{"compound": "SiO2(101) (α-cristobalite, single SiOH: 4.9 nm⁻²)", "system": "surface O atom (bonded to Si, and to Zr of the adsorbate; 0.4 Å below the adsorbate-free surface's top heavy atom) beside the adsorbed product of the step O-H* + Zr(NMe2)4 → O-Zr(NMe2)3* + HNMe2, surface concentration Γ = 0.61 nm⁻²", "method": "r2SCAN+rVV10", "remark": "the product may have lower forms", "bond length O-Si [Å]": 1.59, "bond length O-Zr (to the adsorbate) [Å]": 2.01}